Task: estimate the r2SCAN+rVV10 result for RbKAs (Pmma).
Answer: atomic volume 38.4 Å³/atom

Q: What does r2SCAN give for La3Pd4Al4 intermetallic (I-43m, no. 217)?
A: The bare conduction-electron plasma energy Ep is 2.61 eV, the lowest plasmon excitation energy is 11.27 eV, the quasi-static Q_LSPR (−ε1/ε2) at 633 nm is 0.24, the solar absorptance of an opaque sample is 43 %, the T_lum (film thickness 10 nm) is 30 % and the average interband ε₂ between 800 and 2500 nm is 38.

Q: What does r2SCAN+rVV10 give for cesium plutonium bromide (Cs2PuBr4) (I4/mmm, no. 139)?
A: The enthalpy of formation is -1.92 eV per atom.

Q: What does r2SCAN give for Y2PtGa intermetallic (P4/mmm, no. 123)?
A: The N(EF) including spin-orbit coupling is 0.41 per eV per atom.